DFT results

| formula | symmetry | case | method | remark | substitutional energy [eV] |
|---|---|---|---|---|---|
| ordered Sn0.125Ge0.875 | #156 | In replacing Sn (In_Sn), on 1 of 4 sublattice sites | DFT (LDA) | doubtful: it includes the strain energy of another functional's geometry | 0.22 |
| MnP-type PtGe | #62 | Ga replacing Ge (Ga_Ge), on 1 of 16 sublattice sites | rev-vdW-DF2 | doubtful: it includes the strain energy of another functional's geometry | -0.63 |
| CsOs2O6 | I41/amd | Rb substituting for Cs, 1 in 4 | MACE-MPA-0 (machine-learned potential) | - | 0.14 |
| ordered Mg0.8Zn0.2O | #166 | Ag replacing Mg (Ag_Mg) (site 2 of 2), on 1 of 16 sublattice sites | DFT (PBEsol) | - | 6.53 |
| Ge2Si | #6 | Ga replacing Si (Ga_Si) (site 2 of 4), on 1 of 8 sublattice sites | r2SCAN+rVV10 | doubtful: it includes the strain energy of another functional's geometry | 0.27 |
| Sn2SiGe3 | #156 | In replacing Sn (In_Sn) (next to 4 Ge), on 1 of 8 sublattice sites | DFT (LDA) | doubtful: it includes the strain energy of another functional's geometry | 0.25 |
| MgAlB4 | #71 | Cd replacing Al (Cd_Al), on 1 of 4 sublattice sites | DFT (r2SCAN) | doubtful | 2.33 |
| InAlAs2 | R3m | Zn substituting for In, under -1.2% of biaxial strain in the (0001) plane ({111} on the underlying cubic axes), 1 in 7 | DFT (PBE) | - | 0.37 |
| La3Si2 | #127 | Ge replacing Si (Ge_Si), on 1 of 12 sublattice sites | DFT (LDA) | - | -0.29 |
| β-Ge3N4 | P63/m | C substituting for N (site 1 of 2), 1 in 16 | rev-vdW-DF2 | doubtful: it includes the strain energy of another functional's geometry | 2.67 |
| Ga2AlPAs2 | #119 | Zn replacing Al (Zn_Al), on 1 of 5 sublattice sites | PBE+D3(BJ) | doubtful: it includes the strain energy of another functional's geometry | 1.19 |
| Au2Na | #227 | Pb replacing Na (Pb_Na), on 1 of 8 sublattice sites | PET-OMAD-S (machine-learned potential) | - | 1.06 |
| InGa2PAs2 | P3m1 | Mg substituting for Ga (next to 1 As and 3 P), 1 in 8 | DFT (r2SCAN) | - | 0.02 |
| GaAlB2N4 | P3m1 | Cd substituting for Ga, 1 in 4 | MACE-MPA-0 (machine-learned potential) | - | 3.80 |
| HfSc3N4 | #221 | C replacing N (C_N) (next to 2 Hf and 4 Sc), on 1 of 16 sublattice sites | DFT (LDA) | doubtful: it includes the strain energy of another functional's geometry | 3.21 |
| In6PAs5 | #156 | Se replacing As (Se_As) (site 2 of 5), on 1 of 20 sublattice sites | MACE-MPA-0 (machine-learned potential) | - | -0.24 |
| ordered PtSSe0.5Te0.5 | #156 | Br replacing S (Br_S) (site 2 of 2), on 1 of 8 sublattice sites | PBE+D3(BJ) | - | 0.48 |
| BaNiSe2 | R-3m | As substituting for Se, 1 in 16 | DFT (PBEsol) | - | 1.01 |
| Ti2MoCN2 | #187 | S replacing N (S_N), on 1 of 8 sublattice sites | TPSS | doubtful: it includes the strain energy of another functional's geometry | 1.63 |
| Cd2SbTaAs4 | #25 | Si replacing As (Si_As) (next to 2 Cd and 2 Sb), on 1 of 16 sublattice sites | rev-vdW-DF2 | doubtful: it includes the strain energy of another functional's geometry | 0.60 |
| Hf4CN2 | #139 | O replacing N (O_N), on 1 of 10 sublattice sites | DFT (r2SCAN) | - | -1.49 |
| GaAlAs2 | P3m1 | Hg substituting for Ga (site 3 of 3), 1 in 9 | DFT (PBEsol) | - | 1.41 |
| Sc3NTe3 | #189 | Si replacing N (Si_N), on 1 of 4 sublattice sites | PET-OMat-S (machine-learned potential) | - | 3.47 |
| Ta3Ge5Si | #5 | Hf replacing Ta (Hf_Ta) (next to 7 Ge and 3 Si), on 1 of 9 sublattice sites | DFT (PBEsol) | - | -0.64 |
| AlCu | R-3m | Ag substituting for Cu, 1 in 16 | DFT (LDA) | - | 0.21 |
| Nb6AsP5 | #5 | Zr replacing Nb (Zr_Nb) (site 4 of 4), on 1 of 30 sublattice sites | DFT (r2SCAN) | - | -0.35 |
| Sr2TiNbO6 | #123 | Hf replacing Ti (Hf_Ti), on 1 of 4 sublattice sites | DFT (r2SCAN) | doubtful: the cell's symmetry or starting geometry may have kept it from a lower structure | -0.38 |
| In2Ga2AlAs5 | Cm | Cd substituting for In (site 1 of 2), 1 in 6 | DFT (PBEsol) | - | 0.67 |
| InGa3Al2P6 | #25 | Zn replacing Al (Zn_Al), on 1 of 4 sublattice sites | PW91 | doubtful: it includes the strain energy of another functional's geometry | 1.68 |
| W3MoS8 | Pmm2 | P substituting for S (site 2 of 4), 1 in 16 | r2SCAN+rVV10 | doubtful: it includes the strain energy of another functional's geometry | 1.95 |
| TiTaC | #74 | Nb replacing Ti (Nb_Ti), on 1 of 8 sublattice sites | PET-MAD-S 1.6 (machine-learned potential) | doubtful: it relaxed to a cell whose proportions differ from the given one's by over 8% | 0.33 |
| SnC | P63mc | In substituting for Sn (site 2 of 2), 1 in 16 | PET-MAD-S 1.6 (machine-learned potential) | - | 0.88 |